First-principles data

monoclinic NiAu2Zn2 (space group C2/m, #12)
functional: r2SCAN
interband imaginary permittivity ε″ at 3 eV: 12
interband imaginary permittivity ε″ at 5 eV: 6.3

monoclinic Ag2ZnZr2F14 (space group C2/m, #12)
functional: r2SCAN
me* along b: 1.8 m_e
electron effective mass along the a axis: 19 m_e
conduction-band effective mass along c: 38 m_e

monoclinic La3RuSn (space group Pm, #6)
functional: r2SCAN
5d-projected electron count per La site in the occupied bands: 2.1
occupied La 5d band centre relative to EF: -1.91 eV
4f-projected electron count per La site in the occupied bands: 0.2
occupied La 4f band centre relative to EF: -1.69 eV
4d-projected electron count per Ru site in the occupied bands: 7.3
occupied Ru 4d band centre relative to EF: -2.46 eV

hexagonal Ta4InGeC2 (space group P-6m2, #187)
functional: r2SCAN
atomic volume: 14.8 Å³ per atom

Li3BrCl2 (space group Fdd2)
functional: r2SCAN shifted to the HSE06 gap
refractive index n (λ → ∞): 1.61
ε∞: 2.60
index of refraction at 589 nm: 1.63
birefringence Δn at long wavelengths: 0.000
double refraction for 589 nm light: 0.000
Abbe number Vd: 47

Fe5Ni6Rh (space group Cmmm)
functional: r2SCAN
bare plasma frequency ωpl: 5.85 eV
vF,rms: 5.15 ×10⁵ m/s
figure of merit ρ0λ: 9.27 ×10⁻¹⁶ Ω m²
lowest free-carrier plasma energy: 5.73 eV
largest principal value of ωp: 5.91 eV
ρ × λ (best axis): 8.47 ×10⁻¹⁶ Ω m²

monoclinic Rb2YBiS4 (space group P2/m, #10)
functional: r2SCAN+rVV10
calculated direct band gap with SOC: 2.02 eV

Ba2In3Ga (space group Cm)
functional: r2SCAN
Fermi-level density of states: 0.18 per eV per atom

NH6PO4 (space group I-42d)
functional: r2SCAN
Vzz at the N nucleus: -0.142 ×10²¹ V/m²
electric field gradient asymmetry η at the nitrogen nucleus: 0.00
size of the N NMR quadrupolar coupling CQ: 0.070 MHz
max. NQR freq. (N): 0.053 MHz
Vzz at the P nucleus: 0.73 ×10²¹ V/m²
electric field gradient asymmetry η at the phosphorus nucleus: 0.00

tetragonal PrAu2Si2 (space group I4/mmm, #139)
functional: r2SCAN
shear modulus G: 56.2 GPa
elastic modulus: 146 GPa
Poisson's ratio: 0.30
mass density: 10.2 g cm⁻³
bulk modulus of elasticity: 120 GPa
universal anisotropy index (5G_V/GR + KV/KR − 6): 0.46

Ce3PbSn6 (space group Cmmm)
functional: r2SCAN
E_form: -0.61 eV/atom

orthorhombic ZrTi2Au (space group Ama2, #40)
functional: r2SCAN
average net Bader charge per Zr atom: 0.79 e
average net Bader charge per Ti atom: 0.84 e
average net Bader charge per Au atom: -2.46 e

orthorhombic ZnGaON (space group Pmc21, #26)
functional: r2SCAN
size of the Ga NMR quadrupolar coupling CQ: 44.2 MHz
max. NQR freq. (Ga): 22.7 MHz
Vzz at the O nucleus: -3.26 ×10²¹ V/m²
electric field gradient asymmetry η at the oxygen nucleus: 0.68
size of the O NMR quadrupolar coupling CQ: 2.02 MHz
max. NQR freq. (O): 0.563 MHz

FePt2Zn (space group I4/mmm)
functional: r2SCAN
lightness in the CIE L*a*b* color space: 79
CIELAB a*: -1
yellowness (b*): 2
C*: 2

monoclinic La4IrPt2 (space group C2/m, #12)
functional: r2SCAN
absorption cross section per unit volume of a small sphere in water from 400 to 700 nm: 17 μm²/μm³
absorption cross section per unit volume of a small sphere in water from 700 to 1350 nm: 6.8 μm²/μm³

hexagonal LaAu2Ge (space group P63/mmc, #194)
functional: r2SCAN
DOS at the Fermi level (SOC included): 0.56 per eV per atom

triclinic Co2Ni13 (space group P-1, #2)
functional: r2SCAN
E_form: 0.00 eV/atom

monoclinic C8H16Br2S2Se (space group C2/c, #15)
functional: r2SCAN+rVV10
Vzz at the Br nucleus: 41.3 ×10²¹ V/m²
electric field gradient asymmetry η at the bromine nucleus: 0.17
size of the Br NMR quadrupolar coupling CQ: 308 MHz
max. NQR freq. (Br): 155 MHz

C17H12I2N2O2 (space group C2)
functional: r2SCAN+rVV10
energy above the ground-state hull: 302 meV/atom
E_coh per atom: 5.12 eV/atom
mass density: 2.27 g cm⁻³
spin-orbit-corrected formation energy per atom: -0.051 eV/atom

NiPtTe2 (space group R3m)
functional: r2SCAN+rVV10
ρλ figure of merit along the worst transport axis: 18.7 ×10⁻¹⁶ Ω m²

tetragonal Y2ZnIn (space group P4/mmm, #123)
functional: r2SCAN
ρλ figure of merit along the worst transport axis: 20.8 ×10⁻¹⁶ Ω m²

tetragonal Zr2FeAg (space group P4/mmm, #123)
functional: r2SCAN
ρλ figure of merit along the worst transport axis: 16.3 ×10⁻¹⁶ Ω m²

tetragonal TiRhPdAl (space group I-4m2, #119)
functional: r2SCAN
Bader volume averaged over Ti sites: 9.4 Å³
Bader volume averaged over Rh sites: 21.1 Å³
Bader volume averaged over Pd sites: 19.6 Å³
Bader volume averaged over Al sites: 7.6 Å³

Ca6Au5P (space group Immm)
functional: r2SCAN
Ca 3d contribution to N(EF) in states per eV per Ca atom: 0.39
Au 5d contribution to N(EF) in states per eV per Au atom: 0.031
P 3p contribution to N(EF) in states per eV per P atom: 0.12